First-principles data

orthorhombic LaSn2(100) surface (Cmmm), 9.1 Å slab; revPBE (remark: doubtful: it includes the strain energy of another functional's geometry); surface formation energy 0.59 J m⁻²
orthorhombic CaAg(010) surface (Cmcm), 22.8 Å slab; DFT-r2SCAN (remark: doubtful: it includes the strain energy of another functional's geometry); surface formation energy 0.61 J m⁻²
monoclinic Ru3Co4(100) surface (C2/m), 12.4 Å slab; DFT-r2SCAN (remark: doubtful: it includes the strain energy of another functional's geometry); surface formation energy 2.91 J m⁻²
orthorhombic Au3In(100) surface (Pmmn), 7.2 Å slab; PET-OMat-S (machine-learned potential); surface formation energy 0.54 J m⁻²
Ta2Se (P4/nmm), (100) surface, 8.4 Å film; DFT-PBE; surface formation energy 1.78 J m⁻²
rocksalt AgCl(001) surface, 14.0 Å slab; DFT-r2SCAN (remark: doubtful: it includes the strain energy of another functional's geometry); surface formation energy 0.25 J m⁻²
L12 PdCu3 (Pm-3m), (111) surface, 4.3 Å film; PW91 (remark: doubtful: it includes the strain energy of another functional's geometry); surface formation energy 1.35 J m⁻²
orthorhombic Ag2Cd(001) surface (Immm), 18.0 Å slab; DFT-PBEsol (remark: doubtful: it includes the strain energy of another functional's geometry); surface formation energy 1.11 J m⁻²
monoclinic HfO2(001) surface, 5.2 Å slab; SevenNet-l3i5 (machine-learned potential); surface formation energy 1.10 J m⁻²
orthorhombic ordered Hf0.2Ti0.8N(001) surface (Immm), 22.9 Å slab; DFT-PBE; surface formation energy 2.59 J m⁻²
tetragonal Cd3SeTe2(100) surface (I-4m2), 6.7 Å slab; PBE+D3(BJ) (remark: doubtful: it includes the strain energy of another functional's geometry); surface formation energy 0.42 J m⁻²
L12 Fe3Ge(111) surface, 6.3 Å slab; MACE-MPA-0 (machine-learned potential); surface formation energy 1.64 J m⁻²
hexagonal Laves phase ScOs2(10-10) surface, 13.4 Å slab; DFT-r2SCAN; surface formation energy 2.65 J m⁻²
rutile-type SiO2(100) surface, 8.5 Å slab; PET-OMat-S (machine-learned potential); surface formation energy 1.01 J m⁻²; vs observed: SiO2 (phase not stated): mean surface energy = 0.307 J/m² (silica)
WC-type MoC(11-20) surface, 10.2 Å slab; DFT-PBE; surface formation energy 3.35 J m⁻²
monoclinic ordered Zr0.5Ti0.5Si(010) surface (P2_1/m), 7.4 Å slab; DFT (LDA) (remark: doubtful: it includes the strain energy of another functional's geometry); surface formation energy 2.18 J m⁻²
Nb2AlC MAX phase (P63/mmc), (11-20) surface, 7.8 Å film; MACE-MPA-0 (machine-learned potential); surface formation energy 2.32 J m⁻²
rhombohedral ordered Cd0.5Zn0.5Se(11-20) surface (R3m), 8.3 Å slab; PET-OMat-S (machine-learned potential); surface formation energy 0.24 J m⁻²
ScIn2Al3N6 (P31m), (10-10) surface, 14.8 Å film; PET-OMAD-S (machine-learned potential); surface formation energy 1.46 J m⁻²
tetragonal TiTaRu2(110) surface (P4/mmm), 6.5 Å slab; rev-vdW-DF2 (remark: doubtful: it includes the strain energy of another functional's geometry); surface formation energy 2.62 J m⁻²
Ga3PAs2 (P3m1), (11-20) surface, 9.9 Å film; r2SCAN+D3(BJ) (remark: doubtful: it includes the strain energy of another functional's geometry); surface formation energy 0.92 J m⁻²
C49 TiSi2(001) surface (Cmcm), 5.3 Å slab; PET-MAD-S 1.6 (machine-learned potential); surface formation energy 1.94 J m⁻²
antifluorite K2S(111) surface, 8.6 Å slab; DFT-PBE; surface formation energy 0.17 J m⁻²
trigonal WSiC2(11-20) surface (P3m1), 6.2 Å slab; PET-OMAD-S (machine-learned potential); surface formation energy 2.11 J m⁻²
fluorite-type CoSi2(110) surface, 5.6 Å slab; DFT (LDA) (remark: doubtful: it includes the strain energy of another functional's geometry); surface formation energy 2.07 J m⁻²
orthorhombic TiO2(010) surface (Pnma), 5.6 Å slab; Buckingham (force field); surface formation energy 0.71 J m⁻²; vs observed: TiO2 (rutile, P42/mnm): mean surface energy = 2.2 J/m² (anhydrous surface)
hcp Re (P63/mmc), (11-20) surface, 8.3 Å film; DFT (LDA) (remark: doubtful: it includes the strain energy of another functional's geometry); surface formation energy 3.60 J m⁻²
RbCd4As3 (R-3m), (11-20) surface, 8.9 Å film; DFT-r2SCAN (remark: doubtful: it includes the strain energy of another functional's geometry); surface formation energy 0.42 J m⁻²
tetragonal ordered SrZr0.5Ti0.5O3(100) surface (I4/m), 11.2 Å slab; rigid-ion Morse (force field); surface formation energy 1.73 J m⁻²
trigonal ordered Ga0.5Al0.5P0.5Sb0.5(11-20) surface (P3m1), 8.2 Å slab; PBEsol+D3(BJ) (remark: doubtful: it includes the strain energy of another functional's geometry); surface formation energy 0.74 J m⁻²
monoclinic Pb3S2Se(100) surface (C2/m), 12.9 Å slab; PW91 (remark: doubtful: it includes the strain energy of another functional's geometry); surface formation energy 0.29 J m⁻²
orthorhombic ordered Mg0.5Zn0.5F2(100) surface (Cmmm), 13.4 Å slab; DFT-PBE; surface formation energy 0.45 J m⁻²